First-principles data

1. amorphous InGaZnO$_{4}$ quenched at 270 K/ps, O atom (bonded to 2 Ga at 1.77 to 1.78 Å), defect-free, quenched sample 3: r2SCAN with semicore states (remark: such values missed their lab check; a learned potential made the glass) ¹⁷O quadrupolar coupling constant C_Q -6.85 MHz